Compound, Case, Method, Remark, "log10(reaction probability per collision from the gas) at 300 °C, site blocking by the layer ignored"
HCOOH* → HCOO* + H* on Mo(110) already carrying 2.7 × 10¹⁴ N(CH₃)₂/cm², 1.12 nm² cell, harmonic transition-state theory on rev-vdW-DF2, this method missed its lab check on clean surfaces' barriers; any barrier to entering the layer is left out, 0.0
the reaction CH3CH2I* → C2H5* + I* on Ru(0001) precovered with 3.1 Me-amd per nm², "1.59 nm² cell, Me-amd: N,N'-dimethylacetamidinate", harmonic transition-state theory on rev-vdW-DF2, this method missed its lab check on clean surfaces' barriers; any barrier to entering the layer is left out, -1.0